First-principles data

* monoclinic ordered SrZn0.5Cd0.5OTe (Cm): DFT-LDA (remark: doubtful: it includes the strain energy of another functional's geometry) formation energy -1.64 eV per atom
* tetragonal Cs2SnCl4Br2 (I4/mmm): r²SCAN+D3(BJ) (remark: doubtful: it includes the strain energy of another functional's geometry) formation energy -1.79 eV per atom
* Cs2H2SSe (Pm): GGA-PBEsol formation energy -0.77 eV per atom
* monoclinic Zr6AlGa2C3 (C2/m): optB88-vdW formation energy -0.80 eV per atom
* Zr2PdIn (P4/mmm): HSE06 hybrid DFT (remark: doubtful: it includes the strain energy of another functional's geometry) formation energy -0.53 eV per atom
* tetragonal ordered Mg0.5Cd0.5PbP2 (I-4): GGA-PBEsol formation energy 0.02 eV per atom
* trigonal CGe7 (P3m1): r2SCAN meta-GGA formation energy 0.34 eV per atom
* orthorhombic TaWRu3 (Cmcm): MS-PBEl formation energy -0.02 eV per atom
* ScAgZnAl (F-43m): r²SCAN+rVV10 (remark: doubtful: it includes the strain energy of another functional's geometry) formation energy -0.35 eV per atom
* tetragonal ZnAl2SnP4 (I-42m): GGA-PBEsol formation energy -0.38 eV per atom
* tetragonal TaPt (P4/nmm): HSE06 hybrid DFT (remark: doubtful: it includes the strain energy of another functional's geometry) formation energy -0.78 eV per atom
* AlSnSe3 (P-31m): PBEsol+D3(BJ) formation energy -0.47 eV per atom